First-principles data

ZnMgO₂ (P3m1, trigonal), under biaxial strain of -3% in the (10-10) plane, other dimensions fixed; r²SCAN; electron effective mass: 0.35 m_e
MoWTeSe₃ (P1, triclinic), +2% strain applied along the [001] axis; GLLB-SC; electron effective mass: 0.84 m_e
3C-gallium phosphide; PBEsol; electron effective mass: 0.31 m_e; vs expt.: electron mass 0.25 m_e (n-type, cyclotron mass, B along [100], pulsed-field cyclotron resonance)
Al2PAs (Pm); PBE+D3; electron effective mass: 0.32 m_e
tin telluride (SnTe), free-standing 2D crystal; PBEsol (remark: doubtful); electron effective mass: 0.07 m_e
Ga₃P₂As (Cc, monoclinic), under biaxial strain of -3% in the (001) plane, other dimensions fixed; PBE (remark: doubtful); electron effective mass: 0.25 m_e
GeSi₄ (C2/m, monoclinic), +3% strain applied along the [010] axis; GFN1-xTB (tight binding) (remark: doubtful: the gap is so narrow that the bands may be inverted); electron effective mass: 0.39 m_e
ZrHfSrBaO₆ (P2/m, monoclinic), external pressure of 6 GPa; PBE; electron effective mass: 0.51 m_e
HfY₂GeO₇ (Cm, monoclinic); r²SCAN; electron effective mass: 0.60 m_e
wurtzite copper(I) chloride (P6₃mc, hexagonal), -1.6% strain applied along the [1-100] axis; RPBE; electron effective mass: 0.25 m_e; vs expt.: unstrained CuCl (phase not stated): electron mass 0.43 m_e (weighted average over directions)
tetragonal zirconium oxysulfide (P4/nmm, tetragonal), -3.6% isotropic strain within the (110) plane; GLLB-SC; electron effective mass: 0.39 m_e
Ti₂ZrPb₃O₉ (Pmm2, orthorhombic), +1% isotropic strain within the (001) plane; PBEsol (remark: doubtful); electron effective mass: 1.07 m_e
Mg₄CBr₄ (I4/mmm, tetragonal), external pressure of 6 GPa; PBE+D3; electron effective mass: 0.16 m_e
HfSiC₂ (P6₃mc, hexagonal); r²SCAN; electron effective mass: 0.31 m_e
W4SeS7 (Cm), -3.6% biaxial strain in the (100) plane; PBE (remark: doubtful); electron effective mass: 0.40 m_e
Zr₃Ge₃N₈ (R3, rhombohedral), under biaxial strain of +2% in the (0001) plane, other dimensions fixed; GLLB-SC; electron effective mass: 0.76 m_e
MgSnCdO₃ (P4mm, tetragonal), external pressure of 2 GPa; PBE+D3(BJ) (remark: doubtful); electron effective mass: 0.41 m_e
In₂Ca₂O₅ (Pmm2, orthorhombic); LDA; electron effective mass: 0.28 m_e
Pb₄SSe₂Te (C2/m, monoclinic); PBEsol (remark: doubtful); electron effective mass: 0.11 m_e
GeSi₇C₈ (Pm, monoclinic), using the SnSi₇C₈ cell parameters; TPSS; electron effective mass: 0.31 m_e
Hf₂PbBaO₆ (P4/mmm, tetragonal), -1.6% isotropic strain within the (001) plane; vdW-DF; electron effective mass: 0.65 m_e
TaHf₂YO₈ (I-4, tetragonal); PBE; electron effective mass: 1.89 m_e
ScInAl2N4 (P3m1); rSCAN; electron effective mass: 0.31 m_e
MoWS₄ (P-6m2, hexagonal); optB88-vdW; electron effective mass: 0.56 m_e
PtCs₂H₃F₃ (Fmm2, orthorhombic); r²SCAN; electron effective mass: 1.61 m_e
Ga₂Li₂SiGe₃O₁₂ (P1, triclinic), using the Li₂Al₂SiGe₃O₁₂ cell parameters; RPBE; electron effective mass: 0.39 m_e
VTa₃O₁₀ (Pm, monoclinic), external pressure of 5 GPa; PBEsol (remark: doubtful); electron effective mass: 2.29 m_e
MoSeTe, free-standing 2D crystal; PBEsol (remark: doubtful); electron effective mass: 0.63 m_e
SnSi₉ (I-4, tetragonal), using the GeSi₉ cell parameters; r²SCAN (remark: doubtful); electron effective mass: 0.26 m_e
Lu₂YLaO₆ (Pm, monoclinic), [100] axis strained by +2%, remaining dimensions unchanged; PBE; electron effective mass: 0.54 m_e
BiAgO₂ (P4mm, tetragonal); r²SCAN; electron effective mass: 1.09 m_e
GaAlP₂ (P-4m2, tetragonal); TASK; electron effective mass: 0.41 m_e